Simulation summary

| Compound | Space group | System | Method | Remark | Result |
|---|---|---|---|---|---|
| amorphous InGaZnO4 with a low mass density of 5.53 g cm⁻³ | - | O atom (of a hydroxyl; neighbours Ga at 1.95 Å (which has 4 O), Zn at 2.07 Å (5 O), Zn at 2.36 Å (5 O); H at 0.968 Å; 0.97 Å from the defect) at interstitial H (charge +1; as a hydroxyl; nearest metals Ga at 2.3 Å, Zn at 2.6 Å, Zn at 2.9 Å, Zn at 3.6 Å and Zn at 3.6 Å), spectrum broadened by 1 eV, photon energies calibrated using the experimental ZnO peak | r²SCAN with half a core hole | not checked against measurements; a learned potential made the glass; includes a lasting rearrangement of the glass | peak cross-section of the O K-edge absorption (1st of 2 peaks) 1.60 Mb; peak cross-section of the O K-edge absorption (2nd of 2 peaks) 0.66 Mb |
| Cl-covered α-cristobalite SiO2(101) (Cl coverage 4.9 nm⁻²) | - | HfCl4 adsorbed, 1.63 nm² surface unit cell | ωB97M-V//r²SCAN+rVV10 | not checked against measurements | molecular adsorption energy (negative if bound) -0.44 eV |
| HfZrO4 | Pc | Co on Hf's site, net spin 4 μB at charge -1 and 3 μB at charge -2 | HISS | such values missed their lab check | emission width at 0 K (electron capture at charge -1) 0.60 eV |
| anatase-structured TiO2 | - | film orientation: (001), biaxial strain: -2%, space group: I41/amd, axes: ideal anatase cell with a ≤ b, single domain, fixed strain, 0 K | DFT-PBEsol | the same calculation in r2SCAN+rVV10 missed its lab check | permittivity between fields of ±1 MV/cm (normal to the film) 29.1; polarization induced by 1 MV/cm (normal to the film) 2.49 μC/cm²; energy density stored at 1 MV/cm (normal to the film) 1.24 J/cm³ |
| the gas-phase abstraction WF5 + H → WF4 + HF | - | - | ωB97M-V//ωB97X-D3(BJ) | spin-contaminated | Eckart tunneling factor at the highest transition state (100 °C) 16; Eckart tunneling factor at the highest transition state (200 °C) 4.5; Eckart tunneling factor at the highest transition state (300 °C) 2.6; Eckart tunneling factor at the highest transition state (400 °C) 2 |
| dimolybdenum nitride | I41/amd | - | DFT-r2SCAN | not checked against measurements; the lattice has imaginary phonons at 295 K in one or more functionals | share of the Fermi surface area (open sheets) 55 %; share of the Fermi surface area (closed electron pockets) 38 %; share of the Fermi surface area (closed hole pockets) 8 % |
| BHF adsorbate on Mo(111) | - | - | RPBE//rev-vdW-DF2 | the same calculation in rev-vdW-DF2 missed its lab check | formation energy (against BH3(g), HF(g) and H2(g)) -2.37 eV |
| magnesium-doped HfO2 in the polar Pca2_1 phase, Mg on 3.12% of cation sites with compensating V_O on 1.56% of O sites | - | (001) layer biaxially strained by +3%, one Hf31MgO63 quasirandom cell, no configurational averaging | r²SCAN+rVV10 | - | volume per cation site 34.59 Å³; mean polar displacement of the anions from their fluorite sites 0.231 Å; mean in-plane stress (positive if tensile) 11.3 GPa |
| Si–O hydrolysis assisted by H3PO4(aq) in borosilicate glass modeled as the SiF3–OB(OH)2 cluster | - | microsolvated by 3 extra waters, 1 mol/L etchant, associative route | LC-ωPBE-D3(BJ)/SMD//B3LYP-D4 | this method missed its lab check | Gibbs energy barrier at 25 °C (largest rise from the reactants or any minimum reached first) 44.8 kJ/mol; log10 of the Eyring rate per bond in s⁻¹ (25 °C, 1 mol/L of etchant) 4.9 |
| interface between Si4O5N2 and Si(001) | - | Si dangling bond (backed by three Si, a model of the Pb1 centre) with N in place of the Si near the interface, 1.1 Å from interface 2 on the Si side | DFT-HSE06 | one site in one model; not checked against measurements | passivation reaction energy (negative if exothermic) exchanging atoms with N2 molecules and Si (Fermi level at mid-gap of Si) -1.54 eV |
| free-standing ZrO2 slab (parent phase: monoclinic P21/c, orientation: (101), cation layers: 3) | - | clean slab | r²SCAN+rVV10 | not checked against measurements; it may have no barrier to the lower form; only metastable | spacing between cation layers 1 and 2 (counted from the surface, mean of both faces) 1.573 Å |
| B-tantala | C2/c | Ta-site Ba (BaTa) | DFT-r2SCAN | this charge state isn't settled | distance from the Ba atom to its nearest neighbour, O (charge +1) 2.48 Å; displacement of the Ba atom from the lattice site (charge +1) 0.96 Å; distance from the Ba atom to its nearest neighbour, O (charge 0) 2.43 Å; displacement of the Ba atom from the lattice site (charge 0) 1.05 Å; distance from the Ba atom to its nearest neighbour, O (charge -3) 2.41 Å; displacement of the Ba atom from the lattice site (charge -3) 0.52 Å |